DFT results

## bare monoclinic HfO₂(1̄11), reaction SiH3(NSi2H6) → SiH3* + NSi2H6* (dissociative adsorption), 1.31 nm² supercell
r2SCAN+rVV10 results
remark: charges from the smooth valence density
Bader charge of the reacting Hf atom at the transition state: 2.65 e
Bader charge of the reacting O atom at the transition state: -1.43 e
Bader charge of the reacting Si atom at the transition state: 2.81 e
Bader charge of the reacting N atom at the transition state: -2.23 e